Calculated properties

polar orthorhombic hafnium dioxide in Pca2_1, #29, silver incorporated on the hafnium sublattice by HSE06 => shortest Ag–O separation, defect charge +1 1.98 Å, Δr(Ag) from the lattice site, q = +1 0.24 Å, shortest Ag–O separation, defect charge 0 1.99 Å, Δr(Ag) from the lattice site, q = 0 0.26 Å, shortest Ag–O separation, defect charge -1 1.99 Å, Δr(Ag) from the lattice site, q = -1 0.22 Å
alpha-Ga2O3 in R-3c, Ag on Ga's site by DD-RSH-CAM => shortest Ag–O separation, defect charge -1 2.07 Å, Δr(Ag) from the lattice site, q = -1 0.10 Å, shortest Ag–O separation, defect charge -2 2.13 Å, Δr(Ag) from the lattice site, q = -2 0.47 Å
anatase (titanium(IV) oxide), silver incorporated on the titanium sublattice by r2SCAN (remark: this charge state isn't settled) => shortest Ag–O separation, defect charge +3 1.92 Å, Δr(Ag) from the lattice site, q = +3 0.17 Å
B-tantalum(V) oxide, silver incorporated on the tantalum sublattice by r2SCAN => shortest Ag–O separation, defect charge +3 1.95 Å, Δr(Ag) from the lattice site, q = +3 0.26 Å, shortest Ag–O separation, defect charge -3 2.05 Å, Δr(Ag) from the lattice site, q = -3 0.08 Å, shortest Ag–O separation, defect charge -4 2.19 Å, Δr(Ag) from the lattice site, q = -4 0.09 Å